Simulation summary

- tetragonal Hf₄GeSi (#124), zirconium replacing hafnium (Zr_{Hf}), substituted fraction x = 1/16: optPBE-vdW (remark: doubtful: it includes the strain energy of another functional's geometry) substitution energy E_sub -0.11 eV
- monoclinic chromium titanium telluride CrTi₂Te₄(110) surface (#12), 3.6 Å thick layer: r2SCAN (remark: doubtful: it includes the strain energy of another functional's geometry) specific surface energy 0.29 J m-2
- monoclinic Ga₂In₅P₄As₃ (#8), neutral phosphorus vacancy defect (Vac_{P}) (site 4 of 4), 42-atom supercell, elemental reference states: r2SCAN E_form 2.98 eV
- triclinic indium gallium antimonide InGa₆Sb₇ (#1), boron replacing gallium (B_{Ga}) (site 1 of 3), substituted fraction x = 1/12: PET-MAD-S 1.6 (machine-learned potential) substitution energy E_sub 1.77 eV
- tetragonal NbMo₈ intermetallic (#139), neutral interstitial carbon (Cᵢ), 27-site supercell: rev-vdW-DF2 DOS near E_F (about ±0.4 eV) 0.652 states/eV per atom
- Y2Pt2Bi (P4/mbm), (100) surface, 7.9 Å film: PBEsol E_vac − E_F 3.47 eV
- rhombohedral Zr₃NbCo₈ intermetallic (#160): HSE06 formation energy from the elements 0.30 eV atom⁻¹
- chromium tetraphosphide, (001) surface slab, thickness ≈ 11 Å, Sb substituted for the outermost P: vdW-DF-cx DOS near E_F (about ±0.2 eV) 0.484 states/eV per atom
- monoclinic iron palladium antimonide FePdSb₄(010) surface (#14), 6.4 Å thick layer: HSE06 (remark: doubtful: the cells may differ in a second way, such as a distortion that only some of them made, so their differences needn't come from the stated change) DOS near E_F (about ±0.2 eV) 0.134 states/eV per atom
- Ni₂InSn₂ intermetallic, (100) surface slab, thickness ≈ 9 Å, indexed as {100} in the underlying tetragonal cell: HISS+SOC DOS near E_F (about ±0.2 eV) 0.294 states/eV per atom
- Ba4Mg5La (P4/mmm): SevenNet-0 (machine-learned potential) bulk modulus 19 GPa
- La2YNi (P4mm), (110) surface, 7.4 Å film: HSE06 DOS near E_F (about ±0.2 eV) 0.952 states/eV per atom
- triclinic Ag₃CuN₄C₄O₄ (#2): LDA (remark: doubtful: it includes the strain energy of another functional's geometry) ΔE_mix vs. Cmcm AgNCO and Cmcm CuNCO -0.157 meV atom⁻¹
- Ag2Sb2Se5S (Cm): HSE06 DOS near E_F (about ±0.4 eV) 0.354 states/eV per atom
- Co2Pt (I4/mmm): MEAM (force field) volume per atom 12.7 Å3/atom
- tetragonal Sc₂PtSn intermetallic (#123), (110) facet, 6.9 Å thick layer: r2SCAN E_vac − E_F 3.76 eV
- SrCuCrS3 (P21/m), neutral Cu interstitial, 24-atom cell, from the pure elements: HSE06 (remark: doubtful: it includes the strain energy of another functional's geometry) E_form 1.29 eV
- V2Co2Au (P4/mbm), neutral Au vacancy, 30-atom cell, from the pure elements: HSE06 (remark: doubtful: it includes the strain energy of another functional's geometry) E_form 2.07 eV
- orthorhombic BaSr₂Pd intermetallic (#63), (001) facet, 5.2 Å thick layer: HSE06 (remark: doubtful: it includes the strain energy of another functional's geometry) specific surface energy 0.36 J m-2
- rhombohedral zirconium niobium carbide ZrNb₃C₄ (#166), boron replacing carbon (B_{C}) (next to 3 Nb and 3 Zr), substituted fraction x = 1/16: PBEsol DOS near E_F (about ±0.4 eV) 0.338 states/eV per atom
- monoclinic In₆P₂AsSb₃ (#6): B3LYP calculated maximum gap around the Fermi energy 0.240 eV, calculated highest occupied to lowest unoccupied eigenvalue gap 0.240 eV
- tetragonal Ta₅W₃ intermetallic (#123), scandium replacing tantalum (Sc_{Ta}) (site 3 of 3), substituted fraction x = 1/20: MACE-MPA-0 (machine-learned potential) substitution energy E_sub 1.20 eV
- tetragonal MnPd₃Al₄ intermetallic (#123), (110) facet, 4.2 Å thick layer: r2SCAN magnetization M 0.48 μB/atom
- KTlTe5 (Cm), neutral Te interstitial, 28-atom cell: HSE06 (remark: doubtful) DOS near E_F (about ±0.4 eV) 0.154 states/eV per atom
- tetragonal Y₂PdAg intermetallic (#123), (110) facet, 9.9 Å thick layer: PBEsol (remark: doubtful) DOS near E_F (about ±0.2 eV) 0.678 states/eV per atom
- tetragonal AgCuCa₂Te₂F₂ (#115): SOGGA (remark: doubtful) hole eff. mass (directional harmonic avg.) 0.421 m_e
- orthorhombic lanthanum cerium indium germanide LaCeInGe₂ (#65): PBEsol volume per atom 24.3 Å3/atom
- CdAl4As4S (R3m), Ge substituting for Al (site 3 of 4), 1 in 16: HSE06 (remark: doubtful) calculated maximum gap around the Fermi energy 1.137 eV, total spin moment per cell 0.500 μB, max. atomic spin moment m_s 0.029 μB
- monoclinic Ag₄Zn intermetallic (#12), (100) facet, 9.5 Å thick layer: HSEsol (remark: doubtful: it includes the strain energy of another functional's geometry) specific surface energy 1.17 J m-2
- trigonal VNb₂CN₂ (#156), neutral vanadium vacancy defect (Va_{V}) (next to 6 N), 48-atom supercell, elemental reference states: PBEsol E_form 2.74 eV
- monoclinic cesium thallium chloride Cs₂Tl₃Cl₅(010) surface (#12), 6.8 Å thick layer: r2SCAN ionisation energy 4.98 eV
- orthorhombic magnesium niobium antimonide Mg₂NbSb₃ (#63): HSE06 calculated bandgap 0.00 eV